ordered Na0.5Li0.5Te0.5Se1.5 (P21/m, monoclinic)
functional: r²SCAN+rVV10
formation enthalpy: -0.7 eV/atom

Cu2Te2O5Cl2 (P-4, tetragonal)
functional: r²SCAN+U
formation enthalpy: -1.0 eV/atom

CrSnSe2 (P21/m, monoclinic)
functional: r²SCAN+rVV10
formation enthalpy: -0.6 eV/atom

Rb4Cd3SnCl12 (Im-3m, cubic)
functional: r²SCAN+rVV10
formation enthalpy: -1.8 eV/atom

La3Ni7Ag2 (R-3m, rhombohedral)
functional: r²SCAN
formation enthalpy: -0.2 eV/atom

Bi2CuIrO8 (Cmmm)
functional: r²SCAN
formation enthalpy: -0.8 eV/atom

Sr3CaMnTi3O12 (Pma2, orthorhombic)
functional: r²SCAN+U
formation enthalpy: -3.2 eV/atom

Na5Dy4Si4O16F (I-4)
functional: r²SCAN
formation enthalpy: -3.2 eV/atom

Na2BeGeS4 (I-4, tetragonal)
functional: r²SCAN
formation enthalpy: -1.0 eV/atom

C12H8Br2N2O2Ru (Pc, monoclinic)
functional: r²SCAN+rVV10
formation enthalpy: -0.2 eV/atom

ordered LiSrAs0.5P0.5 (P-6m2, hexagonal)
functional: r²SCAN
formation enthalpy: -1.2 eV/atom

CoTeBr (R3m, rhombohedral)
functional: r²SCAN+rVV10
formation enthalpy: -0.3 eV/atom

Sc2MgPt4Al (P4/mmm, tetragonal)
functional: r²SCAN
formation enthalpy: -1.2 eV/atom

TlAl(CO3)2 (R-3, rhombohedral)
functional: r²SCAN
formation enthalpy: -1.9 eV/atom

Sr3Ni4In4 (I-43m, cubic)
functional: r²SCAN
formation enthalpy: -0.3 eV/atom

ordered TiFeRhIn0.5Ga0.5 (P-4m2, tetragonal)
functional: r²SCAN
formation enthalpy: -0.5 eV/atom

KBaPdH3 (P63/mmc, hexagonal)
functional: r²SCAN
formation enthalpy: -0.5 eV/atom

Ag3Zn2Al (Cmmm, orthorhombic)
functional: r²SCAN
formation enthalpy: 0.0 eV/atom

K2TlCd2F7 (I4/mmm, tetragonal)
functional: r²SCAN
formation enthalpy: -2.5 eV/atom

CaIr4Sb12 (Im-3, cubic)
functional: r²SCAN
formation enthalpy: -0.4 eV/atom

La2GaAl2Si (P-6m2, hexagonal)
functional: r²SCAN
formation enthalpy: -0.7 eV/atom

Zr3GeCN (P-3m1, trigonal)
functional: r²SCAN
formation enthalpy: -1.2 eV/atom

K2PaMoO6 (I4/mmm)
functional: r²SCAN
formation enthalpy: -2.7 eV/atom

NaBaMnCl6 (C2, monoclinic)
functional: r²SCAN+U+rVV10
formation enthalpy: -1.9 eV/atom

Y6SbO12 (R-3, rhombohedral)
functional: r²SCAN
formation enthalpy: -3.4 eV/atom

NiPdSb (P4/nmm)
functional: r²SCAN
formation enthalpy: -0.3 eV/atom

HgBeS2 (P-4m2, tetragonal)
functional: r²SCAN
formation enthalpy: -0.6 eV/atom

CaRhO3 (P21/m, monoclinic)
functional: r²SCAN
formation enthalpy: -1.9 eV/atom

ordered Cs0.5Rb0.5GaI4 (R-3, rhombohedral)
functional: r²SCAN+rVV10
formation enthalpy: -1.0 eV/atom

CaGdCuS3 (Cmcm, orthorhombic)
functional: r²SCAN
formation enthalpy: -1.9 eV/atom

Sr2Pt4ZnGa3 (P-4m2, tetragonal)
functional: r²SCAN
formation enthalpy: -0.9 eV/atom

Ba3Cu2Sc2O5S2 (I4/mmm)
functional: r²SCAN
formation enthalpy: -2.6 eV/atom